{"compound": "Ni₀.₆₁Au₀.₂₂B₀.₁₇ glass", "method": "r2SCAN", "remark": "a learned potential made the glass; the alloy has partly unmixed; not converged", "absolute thermoelectric power at room temperature [μV/K]": -5.5}
{"compound": "amorphous Mo47N33Ti20", "method": "r2SCAN", "remark": "a learned potential made the glass; not converged", "absolute thermoelectric power at room temperature [μV/K]": -1.4}
{"compound": "Zr₀.₆₆Ni₀.₃₄ glass", "method": "r2SCAN", "remark": "a learned potential made the glass; not converged", "absolute thermoelectric power at room temperature [μV/K]": 1.9}
{"compound": "Mo₀.₆₃Si₀.₃₇ glass", "method": "r2SCAN", "remark": "a learned potential made the glass; not converged", "absolute thermoelectric power at room temperature [μV/K]": -0.4}
{"compound": "amorphous Mo72B28", "method": "r2SCAN", "remark": "a learned potential made the glass; not converged", "absolute thermoelectric power at room temperature [μV/K]": 0.2}
{"compound": "Cu₀.₇₂Nb₀.₂₈ glass", "method": "r2SCAN", "remark": "a learned potential made the glass; the alloy has partly unmixed; not converged", "absolute thermoelectric power at room temperature [μV/K]": 1.0}
{"compound": "amorphous Ca59Zr20Mg16P5", "method": "r2SCAN", "remark": "a learned potential made the glass; the alloy has partly unmixed; not converged", "absolute thermoelectric power at room temperature [μV/K]": 2.2}
{"compound": "amorphous Ni70B30", "method": "r2SCAN", "remark": "a learned potential made the glass; not converged", "absolute thermoelectric power at room temperature [μV/K]": 3.1}
{"compound": "Zr₀.₇₅Ti₀.₁₈Si₀.₀₇ glass", "method": "r2SCAN", "remark": "a learned potential made the glass; some cells are partly ordered; not converged", "absolute thermoelectric power at room temperature [μV/K]": 1.7}
{"compound": "Ti–Al glass (75 at.% Ti and 25 at.% Al)", "method": "r2SCAN", "remark": "a learned potential made the glass; some cells are partly ordered; not converged", "absolute thermoelectric power at room temperature [μV/K]": 0.5}
{"compound": "amorphous Ni57W43", "method": "r2SCAN", "remark": "a learned potential made the glass; some cells are partly ordered; not converged", "absolute thermoelectric power at room temperature [μV/K]": 2.7}
{"compound": "amorphous Zr74Ir26", "method": "r2SCAN", "remark": "a learned potential made the glass; not converged", "absolute thermoelectric power at room temperature [μV/K]": 3.2}
{"compound": "W₀.₅₁Ti₀.₄₉ glass", "method": "r2SCAN", "remark": "a learned potential made the glass; some cells are partly ordered; not converged", "absolute thermoelectric power at room temperature [μV/K]": 2.4}
{"compound": "W₀.₅₂Ta₀.₂₆Si₀.₁₅P₀.₀₇ glass", "method": "r2SCAN", "remark": "a learned potential made the glass; not converged", "absolute thermoelectric power at room temperature [μV/K]": -0.5}
{"compound": "amorphous Zr51Mo49", "method": "r2SCAN", "remark": "a learned potential made the glass; not converged", "absolute thermoelectric power at room temperature [μV/K]": 3.2}
{"compound": "W₀.₆₂Ni₀.₁₄Nb₀.₁₃Mo₀.₁₁ glass", "method": "r2SCAN", "remark": "a learned potential made the glass; some cells are partly ordered; not converged", "absolute thermoelectric power at room temperature [μV/K]": 3.5}
{"compound": "Ni₀.₅₆Y₀.₃₆Si₀.₀₈ glass", "method": "r2SCAN", "remark": "a learned potential made the glass; not converged", "absolute thermoelectric power at room temperature [μV/K]": 0.3}
{"compound": "amorphous Ca68Zr20B7Mg5", "method": "r2SCAN", "remark": "a learned potential made the glass; the alloy has partly unmixed; not converged", "absolute thermoelectric power at room temperature [μV/K]": 4.7}
{"compound": "amorphous W64Si36", "method": "r2SCAN", "remark": "a learned potential made the glass; not converged", "absolute thermoelectric power at room temperature [μV/K]": -3.7}
{"compound": "Zr₀.₅₁Ti₀.₁₆Si₀.₂₈P₀.₀₅ glass", "method": "r2SCAN", "remark": "a learned potential made the glass; not converged", "absolute thermoelectric power at room temperature [μV/K]": 1.8}
{"compound": "Ti₀.₂₈Mg₀.₂₃Cu₀.₂₁N₀.₂₈ glass", "method": "r2SCAN", "remark": "a learned potential made the glass; the alloy has partly unmixed; some cells are partly ordered; not converged", "absolute thermoelectric power at room temperature [μV/K]": -3.6}
{"compound": "Zr₀.₆₇Y₀.₃₃ glass", "method": "r2SCAN", "remark": "a learned potential made the glass; some cells are partly ordered; not converged", "absolute thermoelectric power at room temperature [μV/K]": 1.3}
{"compound": "amorphous W55Ir40Au5", "method": "r2SCAN", "remark": "a learned potential made the glass; not converged", "absolute thermoelectric power at room temperature [μV/K]": 1.9}